r²SCAN predicts that diffusion of the Si self-interstitial along the coincidence interface of tetragonal MoSi2(110) with Ta-terminated WC-type TaN(0001) (4:9 supercell match, relative rotation 0.1°, with the strain (2.8% and 2.5%) applied to TaN) (remark: this method missed its lab check; an idealized interface) has a segregation energy from the same defect in bulk MoSi2 (negative if bound) of -1.94 eV. rev-vdW-DF2 predicts that adsorbed ZrF2 on the Al-terminated ZrAl3(110) slab in the D0₂₃ structure (remark: this method missed its lab check) has a formation energy (against Zr(s), HF(g) and H2(g)) of -4.09 eV.